DFT results

- V_O defect in the interface region of Al2O3 on GaN(0001), 1.7 Å from the N-face GaN (000-1) interface (interface 2) into the amorphous Al2O3, bonded to 3 Al: HSE (remark: one site in one model; a metastable level; the defect moves or rebonds away from this site; this method missed its lab check; includes rebonding) vertical charge transition level above the GaN VBM (charge +1 → 0) 3.41 eV, energy gained by relaxing the defect in charge state 0 from the geometry of charge state +1 1.48 eV, ΔQ = (Σ mi ΔR_i²)^½ between charge states +1 and 0 3.3 amu^½ Å